| formula | symmetry | method | magnetic moment [μB/atom] |
|---|---|---|---|
| Sc$_{6}$WO$_{12}$ | R-3 | r²SCAN | 0.0 |
| C15 LaRh$_{2}$ | - | GGA-PBE | 0.0 |
| Ni$_{6}$BC | P2$_{1}$/m | r²SCAN | 0.0 |
| U$_{2}$RhHg$_{2}$ | I4/mmm | r²SCAN | 0.0 |
| CoRh$_{3}$Ir$_{2}$P$_{3}$ | Imm2 | GGA-PBEsol | 0.0 |
| zirconium monosulfide (ZrS) | P4/nmm | r²SCAN | 0.0 |
| BaAg$_{2}$S$_{2}$ | I4$_{1}$/amd | r²SCAN | 0.0 |
| Ta$_{6}$CN$_{2}$ | P-31m | r²SCAN | 0.0 |
| SrSc$_{2}$Se$_{4}$ | Cmcm | r2SCAN+rVV10 | 0.0 |
| AcTlSi | Imma | r²SCAN | 0.0 |
| LiCu$_{2}$P | P-3m1 | r²SCAN | 0.0 |
| ordered Zr$_{0.5}$Ti$_{0.5}$O | P-6 | r²SCAN | 0.0 |
| Cu$_{2}$ZrBr$_{6}$ | R-3 | vdW-DF-cx | 0.0 |
| K$_{2}$Th$_{5}$Si$_{12}$ | Immm | GGA-PBE | 0.0 |
| lithium magnesium germanate (Li$_{2}$MgGeO$_{4}$) | Pnma | r²SCAN | 0.0 |
| NpSn$_{3}$ | Pm-3m | r²SCAN | 0.0 |